Simulation summary

r2SCAN+rVV10 gives AuAgBaSe2 in No. 67 an elastic shear modulus of 17.1 GPa, an E of 46.4 GPa, a Poisson's coefficient ν of 0.36, a crystal density of 7.93 g cm⁻³, a bulk modulus of 53.1 GPa and a universal anisotropy index A^U of 1.8. r²SCAN predicts that Ga4Nb2Sc in No. 139 has an elastic shear modulus of 76.8 GPa, an E of 192 GPa, a Poisson's coefficient ν of 0.25, a crystal density of 7.00 g cm⁻³, a bulk modulus of 130 GPa and a universal anisotropy index A^U of 0.48. r²SCAN predicts that Ga2Ba3Si4 in No. 12 has an elastic shear modulus of 41.6 GPa, an E of 99.4 GPa, a Poisson's coefficient ν of 0.20, a crystal density of 4.69 g cm⁻³, a bulk modulus of 54.1 GPa and a universal anisotropy index A^U of 0.09. r2SCAN+rVV10 gives PtLaSr in No. 59 an elastic shear modulus of 14.2 GPa, an E of 35.9 GPa, a Poisson's coefficient ν of 0.27, a crystal density of 6.38 g cm⁻³, a bulk modulus of 21.9 GPa and a universal anisotropy index A^U of 1.2. r²SCAN gives Pd2RhV2 in No. 139 an elastic shear modulus of 86.7 GPa, an E of 226 GPa, a Poisson's coefficient ν of 0.31, a crystal density of 9.89 g cm⁻³, a bulk modulus of 194 GPa and a universal anisotropy index A^U of 0.97. r2SCAN+rVV10 predicts that C9H18N2O4 in P21 has an elastic shear modulus of 4.5 GPa, an E of 12.0 GPa, a Poisson's coefficient ν of 0.32, a crystal density of 1.28 g cm⁻³, a bulk modulus of 10.3 GPa and a universal anisotropy index A^U of 0.98. r²SCAN gives GaZr2C in No. 160 an elastic shear modulus of 88.2 GPa, an E of 217 GPa, a Poisson's coefficient ν of 0.23, a crystal density of 6.44 g cm⁻³, a bulk modulus of 132 GPa and a universal anisotropy index A^U of 0.10. r²SCAN gives InPt2Ca2 in No. 15 an elastic shear modulus of 31.7 GPa, an E of 83.5 GPa, a Poisson's coefficient ν of 0.32, a crystal density of 8.58 g cm⁻³, a bulk modulus of 76.1 GPa and a universal anisotropy index A^U of 0.24. r²SCAN predicts that IrCo3 in No. 59 has an elastic shear modulus of 90.9 GPa, an E of 242 GPa, a Poisson's coefficient ν of 0.33, a crystal density of 13 g cm⁻³, a bulk modulus of 242 GPa and a universal anisotropy index A^U of 0.31. r²SCAN gives Al2Zn9Ba3 in No. 71 an elastic shear modulus of 17.9 GPa, an E of 46.6 GPa, a Poisson's coefficient ν of 0.30, a crystal density of 5.46 g cm⁻³, a bulk modulus of 34.7 GPa and a universal anisotropy index A^U of 2.2. r²SCAN gives RhNiSc2 in No. 123 an elastic shear modulus of 48.2 GPa, an E of 129 GPa, a Poisson's coefficient ν of 0.34, a crystal density of 6.47 g cm⁻³, a bulk modulus of 132 GPa and a universal anisotropy index A^U of 0.33. r2SCAN+U gives WLuSr2O6 in No. 12 an elastic shear modulus of 64.5 GPa, an E of 170 GPa, a Poisson's coefficient ν of 0.32, a crystal density of 7.65 g cm⁻³, a bulk modulus of 155 GPa and a universal anisotropy index A^U of 0.80. r2SCAN+rVV10 predicts that C14H12CdO8S in P2/c has an elastic shear modulus of 6.3 GPa, an E of 16.9 GPa, a Poisson's coefficient ν of 0.35, a crystal density of 2.08 g cm⁻³, a bulk modulus of 17.7 GPa and a universal anisotropy index A^U of 2.2. r²SCAN gives ZnIr2Hf in No. 123 an elastic shear modulus of 87.5 GPa, an E of 233 GPa, a Poisson's coefficient ν of 0.33, a crystal density of 17 g cm⁻³, a bulk modulus of 229 GPa and a universal anisotropy index A^U of 0.87. r²SCAN gives CuCoCr4S8 in F-43m an elastic shear modulus of 40.4 GPa, an E of 106 GPa, a Poisson's coefficient ν of 0.31, a crystal density of 4.07 g cm⁻³, a bulk modulus of 93.4 GPa and a universal anisotropy index A^U of 0.01. r2SCAN+rVV10 predicts that C22H20Ag2F6N4O6S2 in P-1 has an elastic shear modulus of 6.8 GPa, an E of 18.0 GPa, a Poisson's coefficient ν of 0.32, a crystal density of 2.20 g cm⁻³, a bulk modulus of 15.1 GPa and a universal anisotropy index A^U of 1.8. r²SCAN gives Hf3Ti3Ge2Si in P-62m an elastic shear modulus of 91.0 GPa, an E of 226 GPa, a Poisson's coefficient ν of 0.24, a crystal density of 9.00 g cm⁻³, a bulk modulus of 146 GPa and a universal anisotropy index A^U of 0.48. r²SCAN predicts that LaSbO4 in No. 14 has an elastic shear modulus of 58.6 GPa, an E of 155 GPa, a Poisson's coefficient ν of 0.33, a crystal density of 6.53 g cm⁻³, a bulk modulus of 145 GPa and a universal anisotropy index A^U of 1.5. r²SCAN predicts that IrPd3As8 in R-3 has an elastic shear modulus of 56.8 GPa, an E of 149 GPa, a Poisson's coefficient ν of 0.31, a crystal density of 8.49 g cm⁻³, a bulk modulus of 132 GPa and a universal anisotropy index A^U of 0.62. r²SCAN gives Mn2Se3 in No. 12 an elastic shear modulus of 28.1 GPa, an E of 69.4 GPa, a Poisson's coefficient ν of 0.24, a crystal density of 5.33 g cm⁻³, a bulk modulus of 43.6 GPa and a universal anisotropy index A^U of 0.20. r²SCAN predicts that Ga2ZnS4 in No. 111 has an elastic shear modulus of 34.9 GPa, an E of 87.2 GPa, a Poisson's coefficient ν of 0.25, a crystal density of 3.81 g cm⁻³, a bulk modulus of 58.0 GPa and a universal anisotropy index A^U of 1.0. When Ga2ZnS4 (defect chalcopyrite (uncertain)) is measured, the density is 3.8 g/cm³. r2SCAN+rVV10 gives BiLa3Rb4Se8 in No. 166 an elastic shear modulus of 21.1 GPa, an E of 53.1 GPa, a Poisson's coefficient ν of 0.26, a crystal density of 5.01 g cm⁻³, a bulk modulus of 36.7 GPa and a universal anisotropy index A^U of 0.89. r2SCAN+rVV10 predicts that C18H22Br4Hg2S2 in No. 2 has an elastic shear modulus of 4.2 GPa, an E of 11.5 GPa, a Poisson's coefficient ν of 0.36, a crystal density of 2.93 g cm⁻³, a bulk modulus of 12.8 GPa and a universal anisotropy index A^U of 4.5. r²SCAN predicts that Cu2YBaO5 in No. 123 has an elastic shear modulus of 72.5 GPa, an E of 187 GPa, a Poisson's coefficient ν of 0.29, a crystal density of 6.46 g cm⁻³, a bulk modulus of 142 GPa and a universal anisotropy index A^U of 0.95.